DFT results

## Si(100)-(2×1)-H phase with all dimers doubly occupied as H–Si–Si–H, band of the umbrella of CH3 bonded to C (4 modes per cell) at the reacting site after the step Si-H* + Ir(acac)3 → Si-Ir(acac)2* + Hacac, 1.2 nm² supercell
r2SCAN+rVV10 results
remark: the product may have lower forms
harmonic vibrational frequency of the band's lowest mode: 1371 cm-1
ν̃_harm of the band's highest-wavenumber component: 1377 cm-1

## O-covered Mo(110) (2×1, 0.5 ML, threefold hollows), band of the rock of CH3 bonded to Si (mixed with the antisymmetric Si-C stretch of CH3 bonded to Si; the 2nd highest in wavenumber of 3 such; 2 modes per cell) at the reacting site after the step SiMe3(NMe2) → SiMe3* + NMe2*, 1.1 nm² supercell
r2SCAN+rVV10 results
remark: such values missed their lab check in r2SCAN+rVV10; the product may have lower forms
harmonic vibrational frequency of the band's lowest mode: 751 cm-1
ν̃_harm of the band's highest-wavenumber component: 765 cm-1

## MgO(100) (bare), band of the rock of CH3 bonded to Si (the highest in wavenumber of 3 such; 2 modes per cell) at the reacting site after the step SiMe3(NMe2) → SiMe3* + NMe2*, 1.4 nm² supercell
r2SCAN+rVV10 results
remark: such values missed their lab check in r2SCAN+rVV10; the product may have lower forms
harmonic vibrational frequency of the band's lowest mode: 831 cm-1
ν̃_harm of the band's highest-wavenumber component: 857 cm-1

## amorphous SiO2 surface model (OH coverage = 4.1 nm⁻²), band of the antisymmetric deformation of CH3 bonded to Si (4 modes per cell) at the reacting site after the step O-H* + SiMe3(NC4H8) → O-SiMe2(NC4H8)* + CH4, 1.5 nm² supercell
r2SCAN+rVV10 results
remark: such values missed their lab check in r2SCAN+rVV10; one small patch, and a learned potential made the glass; the product may have lower forms
harmonic vibrational frequency of the band's lowest mode: 1427 cm-1
ν̃_harm of the band's highest-wavenumber component: 1448 cm-1

## bare (111)-oriented Rh, band of the antisymmetric deformation of CH3 bonded to N (the lower in wavenumber of 2 such; 2 modes per cell) at the reacting site after the step SiMe3(NMe2) → SiMe3* + NMe2*, 1.0 nm² supercell
r2SCAN+rVV10 results
remark: such values missed their lab check in r2SCAN+rVV10; the product may have lower forms
harmonic vibrational frequency of the band's lowest mode: 1377 cm-1
ν̃_harm of the band's highest-wavenumber component: 1399 cm-1

## bare a-InGaZnO4 (amorphous InGaZnO4) surface, band of the antisymmetric deformation of CH3 bonded to two Zn (2 modes per cell) at the reacting site after the step AlMe2* → AlMe* + Me* (earlier: AlMe3 monomer dissociates at its bond to Me), 1.2 nm² supercell
r2SCAN+rVV10 results
remark: such values missed their lab check in r2SCAN+rVV10; one small patch, and a learned potential made the glass; the product may have lower forms
harmonic vibrational frequency of the band's lowest mode: 1431 cm-1
ν̃_harm of the band's highest-wavenumber component: 1444 cm-1

## β-Si3N4(0001) with 6.0 NH2 and 6.0 NH per nm², band of the rock of NH2 bonded to Si (4 modes per cell) at the reacting site before the step Ru(chd)(CO)3 → Ru(chd)(CO)2* + CO (chd = 1,3-cyclohexadiene), 1.5 nm² cell
r2SCAN+rVV10 results
remark: such values missed their lab check in r2SCAN+rVV10; less sure, as it couples to atoms that were held
harmonic vibrational frequency of the band's lowest mode: 872 cm-1
ν̃_harm of the band's highest-wavenumber component: 908 cm-1
vibrational wavenumber (harmonic, probing field normal to the surface): 894 cm-1
harmonic vibrational frequency (E ∥ surface): 882 cm-1

## adsorbate-free monoclinic HfO2(-111), band of the antisymmetric C-H stretch of CH3 bonded to N (the highest in wavenumber of 3 such; 2 modes per cell) at the reacting site after the step SiMe2(NMe2)2 → SiMe2(NMe2)* + NMe2*, 1.3 nm² supercell
r2SCAN+rVV10 results
remark: such values missed their lab check in r2SCAN+rVV10; the product may have lower forms
harmonic vibrational frequency of the band's lowest mode: 3117 cm-1
ν̃_harm of the band's highest-wavenumber component: 3147 cm-1

## bare (111)-oriented Ir, band of the torsion of CH3 bonded to N (mixed with the skeletal bend at Ti bonded to three Ir and three N; 5 modes per cell) at the reacting site after the step Ti(NMe2)4 → Ti(NMe2)3* + NMe2*, 1.0 nm² supercell
r2SCAN+rVV10 results
remark: such values missed their lab check in r2SCAN+rVV10; the product may have lower forms
harmonic vibrational frequency of the band's lowest mode: 307 cm-1
ν̃_harm of the band's highest-wavenumber component: 383 cm-1

## zinc-blende ZnS(110) with 1 ML of H2S (one per surface Zn), one-third dissociated into SH and H, band of the umbrella of CH3 bonded to Si (3 modes per cell) at the reacting site after the step S-H* + SiMe3(NMe2) → S-SiMe3* + HNMe2, 1.2 nm² supercell
r2SCAN+rVV10 results
remark: the product may have lower forms
harmonic vibrational frequency of the band's lowest mode: 1259 cm-1
ν̃_harm of the band's highest-wavenumber component: 1272 cm-1
vibrational wavenumber (harmonic, probing field normal to the surface): 1267 cm-1
harmonic vibrational frequency (E ∥ surface): 1262 cm-1